PBEsol gives TaNb$_{3}$AsP$_{3}$ (#8) (remark: doubtful) an electronic DOS in a window of about ±0.2 eV centered on the Fermi energy of 0.140 states/eV per atom.
MS2 predicts that W2Ta (Fmmm) has an electronic DOS in a window of about ±0.2 eV centered on the Fermi energy of 0.456 states/eV per atom and a mean Fermi speed of 7.511 10⁵ m/s.
PW91 gives Li2NbOsO6 (R3) an electronic DOS in a window of about ±0.2 eV centered on the Fermi energy of 0.388 states/eV per atom, a spin polarization near the Fermi level of 43.95 % and a largest atomic spin magnetic moment of 1.423 Bohr magnetons.
r²SCAN predicts that RuNiGe$_{2}$ (#123) (+1.8% shear strain between [110] and [001]) has an electronic DOS in a window of about ±0.2 eV centered on the Fermi energy of 0.465 states/eV per atom, a mean Fermi speed of 4.527 10⁵ m/s, a strain energy per atom of 0.405 meV per atom and a shearing stress of 0.560 GPa.
LAK gives TaWC2 (R-3m) (+3.6% uniaxial strain along [0001]) an electronic DOS in a window of about ±0.2 eV centered on the Fermi energy of 0.358 states/eV per atom and a mean Fermi speed of 8.135 10⁵ m/s.
PBE gives L12-ordered Fe$_{3}$Pt (at 3 GPa) an electronic DOS in a window of about ±0.2 eV centered on the Fermi energy of 1.075 states/eV per atom, a spin polarization near the Fermi level of -58.52 % and a largest atomic spin magnetic moment of 2.673 Bohr magnetons. In experiments on Fe3Pt (Cu3Au type, Pm-3m) at ambient pressure, the ordered moment is 2.7 μB (for Fe, 4.2 K, atomically ordered).
PBEsol predicts that MnFe$_{6}$Pt (#123) (+1% uniaxial strain along [110]) has an electronic DOS in a window of about ±0.2 eV centered on the Fermi energy of 1.063 states/eV per atom, a spin polarization near the Fermi level of 17.74 %, a largest atomic spin magnetic moment of 2.413 Bohr magnetons, a strain energy per atom of 0.503 meV per atom and a longitudinal stress in uniaxial tension (+) or compression (−) of 1.535 GPa.
PBEsol predicts that Mn$_{3}$FeSi$_{4}$ (#146) (+3% shear strain between [1-100] and [11-20]) has an electronic DOS in a window of about ±0.2 eV centered on the Fermi energy of 0.768 states/eV per atom, a spin polarization near the Fermi level of -38.41 %, a largest atomic spin magnetic moment of 0.812 Bohr magnetons, a strain energy per atom of 4.624 meV per atom and a shearing stress of 4.480 GPa.
PBEsol predicts that Cu$_{5}$In$_{4}$Sn (#8) has an electronic DOS in a window of about ±0.2 eV centered on the Fermi energy of 0.293 states/eV per atom.
PBEsol gives InGeSbTe4 (I-4m2) (on the lattice of GaGeSbTe4) an electronic DOS in a window of about ±0.2 eV centered on the Fermi energy of 0.369 states/eV per atom.
WC gives CoCuAl$_{2}$ (#123) (at 2 GPa) an electronic DOS in a window of about ±0.2 eV centered on the Fermi energy of 0.404 states/eV per atom, a mean Fermi speed of 5.447 10⁵ m/s, a spin polarization near the Fermi level of 0.80 % and a largest atomic spin magnetic moment of 0.452 Bohr magnetons.
PBEsol predicts that antimony (Sb) (#194) (remark: doubtful) has an electronic DOS in a window of about ±0.2 eV centered on the Fermi energy of 0.447 states/eV per atom and an energy relative to the Pm$\bar{3}$m phase of 84.01 meV per atom.
PBE predicts that MnFeGe$_{2}$ (#4) (+0.8% uniaxial strain along [100]) has an electronic DOS in a window of about ±0.2 eV centered on the Fermi energy of 0.705 states/eV per atom, a spin polarization near the Fermi level of -62.55 %, a largest atomic spin magnetic moment of 1.994 Bohr magnetons, a strain energy per atom of 0.538 meV per atom and a longitudinal stress in uniaxial tension (+) or compression (−) of 1.604 GPa.
PBEsol gives SrRu2As2 (I4/mmm) an electronic DOS in a window of about ±0.2 eV centered on the Fermi energy of 0.342 states/eV per atom.
optB88-vdW predicts that germanium diselenide (GeSe$_{2}$) (#164) has an electronic DOS in a window of about ±0.2 eV centered on the Fermi energy of 0.310 states/eV per atom and a mean Fermi speed of 2.991 10⁵ m/s.
PBE+SOC gives rock-salt mercuric sulfide an electronic DOS in a window of about ±0.2 eV centered on the Fermi energy of 0.445 states/eV per atom and a mean Fermi speed of 5.540 10⁵ m/s.
PBE gives FeCoPtNi (#47) an electronic DOS in a window of about ±0.2 eV centered on the Fermi energy of 0.673 states/eV per atom, a spin polarization near the Fermi level of -41.00 % and a largest atomic spin magnetic moment of 2.842 Bohr magnetons.
RPBE gives Y$_{2}$BiP$_{3}$ (#187) (remark: doubtful) an electronic DOS in a window of about ±0.2 eV centered on the Fermi energy of 0.138 states/eV per atom.
RPBE gives CaPd$_{5}$ (#191) an electronic DOS in a window of about ±0.2 eV centered on the Fermi energy of 0.958 states/eV per atom.
LDA predicts that ErP$_{2}$ (#191) has an electronic DOS in a window of about ±0.2 eV centered on the Fermi energy of 4.408 states/eV per atom, a mean Fermi speed of 0.767 10⁵ m/s, a spin polarization near the Fermi level of -90.49 % and a largest atomic spin magnetic moment of 2.357 Bohr magnetons.
PBE gives Zr$_{2}$CSn MAX phase (#194) (+1.6% uniaxial strain along [11-20], other dimensions held) an electronic DOS in a window of about ±0.2 eV centered on the Fermi energy of 0.409 states/eV per atom, a strain energy per atom of 2.972 meV per atom and a longitudinal stress in uniaxial tension (+) or compression (−) of 3.421 GPa.
r²SCAN predicts that a 2D sheet of TaRe$_{2}$S$_{5}$Se has an electronic DOS in a window of about ±0.2 eV centered on the Fermi energy of 0.352 states/eV per atom.
LDA gives a sheet of NiPS3 (remark: not the ground state) an electronic DOS in a window of about ±0.2 eV centered on the Fermi energy of 0.693 states/eV per atom and a largest atomic spin magnetic moment of 0.000 Bohr magnetons.
PBE gives NbTiN$_{2}$ (#156) an electronic DOS in a window of about ±0.2 eV centered on the Fermi energy of 0.714 states/eV per atom and a mean Fermi speed of 2.785 10⁵ m/s.
LDA predicts that PbSnBi2 (R3m) (remark: doubtful: the k-mesh, or the interpolation on it, may be too coarse) has an electronic DOS in a window of about ±0.2 eV centered on the Fermi energy of 0.536 states/eV per atom and a mean Fermi speed of 10.03 10⁵ m/s.
RPBE gives LaNi$_{2}$BiSi (#107) (on the lattice of LaNi2SnSi) an electronic DOS in a window of about ±0.2 eV centered on the Fermi energy of 0.551 states/eV per atom.
PBEsol predicts that NbTaN$_{2}$ (#164) has an electronic DOS in a window of about ±0.2 eV centered on the Fermi energy of 0.262 states/eV per atom and a mean Fermi speed of 4.447 10⁵ m/s.
PBEsol predicts that PtPdNi$_{2}$Ge$_{4}$ (#6) (+2% biaxial strain in the (001) plane, other dimensions held) (remark: doubtful: the average over energy may be far from the value at the Fermi level itself, and can even change the other way) has an electronic DOS in a window of about ±0.2 eV centered on the Fermi energy of 0.302 states/eV per atom.
RPBE predicts that CoCdO$_{2}$ (#166) (on the lattice of CoNiO2) has an electronic DOS in a window of about ±0.2 eV centered on the Fermi energy of 0.881 states/eV per atom, a mean Fermi speed of 0.935 10⁵ m/s, a spin polarization near the Fermi level of -96.06 % and a largest atomic spin magnetic moment of 2.553 Bohr magnetons.
PBEsol predicts that CoNiCu$_{2}$ (#44) has an electronic DOS in a window of about ±0.2 eV centered on the Fermi energy of 1.068 states/eV per atom, a mean Fermi speed of 2.480 10⁵ m/s, a spin polarization near the Fermi level of -66.55 % and a largest atomic spin magnetic moment of 1.576 Bohr magnetons.
PBEsol predicts that CoNiGeSi (Pmc21) (-1.5% uniaxial strain along [100]) has an electronic DOS in a window of about ±0.2 eV centered on the Fermi energy of 0.345 states/eV per atom, a strain energy per atom of 0.557 meV per atom and a longitudinal stress in uniaxial tension (+) or compression (−) of -0.798 GPa.
PBE gives Ir2GaSb (P-6m2) (+1.5% shear strain between [11-20] and [1-100]) an electronic DOS in a window of about ±0.2 eV centered on the Fermi energy of 0.399 states/eV per atom, a mean Fermi speed of 7.280 10⁵ m/s, a strain energy per atom of 0.474 meV per atom and a shearing stress of 0.551 GPa.